First-principles data

At the r²SCAN+rVV10 level, the (110) surface of Sr2Ga2O5 [Ima2] (remark: about 2.1 eV more on a face of like energy; the crystal distorts in a learned potential) shows a semilocal electron affinity χ = E_vac − E_C of 2.00 eV and an ionization potential (semilocal DFT) of 4.39 eV.
At the r²SCAN+rVV10 level, the (10-14) face of rhombohedral CsNdS2 [R-3m] (remark: 4f levels left out) shows a semilocal electron affinity χ = E_vac − E_C of 2.37 eV and an ionization potential (semilocal DFT) of 4.77 eV.
At the r²SCAN+rVV10 level, the (110) face of brownmillerite Ca2Al2O5 (remark: about 2.2 eV more on a face of like energy) shows a semilocal electron affinity χ = E_vac − E_C of -0.14 eV and an ionization potential (semilocal DFT) of 4.16 eV.
At the r²SCAN+rVV10 level, the (0001) surface of TlSmS2 [R-3m] (remark: 4f levels left out) shows a semilocal electron affinity χ = E_vac − E_C of 2.36 eV and an ionization potential (semilocal DFT) of 4.13 eV.
At the r²SCAN+rVV10 level, the (010) face of betaII-Li3VO4 shows a semilocal electron affinity χ = E_vac − E_C of 2.27 eV and an ionization potential (semilocal DFT) of 6.71 eV.
According to r²SCAN+rVV10, the (100) surface of HfTeSe4 [P2/m] has a semilocal electron affinity χ = E_vac − E_C of 4.74 eV and an ionization potential (semilocal DFT) of 5.73 eV.
According to r²SCAN+rVV10, the (100) face of monoclinic InGaAl2O6 [C2/c] has a semilocal electron affinity χ = E_vac − E_C of 5.85 eV and an ionization potential (semilocal DFT) of 8.34 eV.
At the r²SCAN+rVV10 level, the (01-12) face of rhombohedral HgSnF6 [R-3] shows a semilocal electron affinity χ = E_vac − E_C of 6.72 eV and an ionization potential (semilocal DFT) of 9.85 eV.
According to r²SCAN+rVV10, the (100) face of tetragonal K3VO4 [I-42m] (remark: a learned potential puts a cut that couldn't be used 0.11 J/m² lower; the crystal distorts in a learned potential) has a semilocal electron affinity χ = E_vac − E_C of 2.00 eV and an ionization potential (semilocal DFT) of 6.22 eV.
At the r²SCAN level, the (10-1) face of alpha-SrSiO3 [C2/c] shows a semilocal electron affinity χ = E_vac − E_C of 1.88 eV and an ionization potential (semilocal DFT) of 7.19 eV.
At the r²SCAN+rVV10 level, the (01-12) surface of LiNbF6 [R-3] shows a semilocal electron affinity χ = E_vac − E_C of 4.76 eV and an ionization potential (semilocal DFT) of 10.90 eV.
According to r²SCAN+U, the (0001) face of rhombohedral SrNi2(AsO4)2 [R-3] has a semilocal electron affinity χ = E_vac − E_C of 2.08 eV and an ionization potential (semilocal DFT) of 5.78 eV.
At the r²SCAN+rVV10 level, the (0001) face of rhombohedral Cu3ScSe3 [R-3] (remark: about 0.8 eV less on a face of like energy) shows a semilocal electron affinity χ = E_vac − E_C of 4.54 eV and an ionization potential (semilocal DFT) of 5.55 eV.
At the r²SCAN+rVV10 level, the (110) face of monoclinic Cu2HgGeTeS3 [Cm] (remark: from the mean of two faces 0.7 eV apart; about 0.4 eV more on a face of like energy; a learned potential puts a cut that couldn't be used 0.08 J/m² lower) shows a semilocal electron affinity χ = E_vac − E_C of 4.62 eV and an ionization potential (semilocal DFT) of 4.84 eV.
At the r²SCAN level, the (010) face of wolframite-type ScNbO4 [P2/c] shows a semilocal electron affinity χ = E_vac − E_C of 3.22 eV and an ionization potential (semilocal DFT) of 7.28 eV.
At the r²SCAN+rVV10 level, the (001) face of monoclinic Cu2CdSiSe3S [Cm] shows a semilocal electron affinity χ = E_vac − E_C of 3.86 eV and an ionization potential (semilocal DFT) of 4.92 eV.
At the r²SCAN+rVV10 level, the (111) face of monoclinic CaEr2Te4 [P2/m] (remark: 4f levels left out) shows a semilocal electron affinity χ = E_vac − E_C of 4.10 eV and an ionization potential (semilocal DFT) of 4.97 eV.
According to r²SCAN+U+rVV10, the (100) face of orthorhombic NaGdTiO4 [Pbcm] (remark: the crystal distorts in a learned potential) has a semilocal electron affinity χ = E_vac − E_C of 1.85 eV and an ionization potential (semilocal DFT) of 5.11 eV.
According to r²SCAN+rVV10, the (10-11) face of rhombohedral TiNb3O6 [R-3] has a semilocal electron affinity χ = E_vac − E_C of 3.96 eV and an ionization potential (semilocal DFT) of 4.67 eV.
At the r²SCAN+rVV10 level, the (110) surface of GaCrTeO6 [P42nm] shows a semilocal electron affinity χ = E_vac − E_C of 5.23 eV and an ionization potential (semilocal DFT) of 6.92 eV.
At the r²SCAN+rVV10 level, the (010) surface of CoAsS [Pca21] shows a semilocal electron affinity χ = E_vac − E_C of 4.69 eV and an ionization potential (semilocal DFT) of 5.80 eV.
According to r²SCAN+rVV10, the (0001) face of rhombohedral Lu6WO12 [R-3] has a semilocal electron affinity χ = E_vac − E_C of 3.24 eV and an ionization potential (semilocal DFT) of 6.24 eV.
According to r²SCAN+rVV10, the (100) face of monoclinic ZnSnF4 [C2] has a semilocal electron affinity χ = E_vac − E_C of 2.61 eV and an ionization potential (semilocal DFT) of 6.36 eV.
According to r²SCAN, the (110) surface of Pb2MgWO6 [Fm-3m] (remark: about 1.1 eV less on a face of like energy; the crystal distorts in a learned potential) has a semilocal electron affinity χ = E_vac − E_C of 3.75 eV and an ionization potential (semilocal DFT) of 6.61 eV.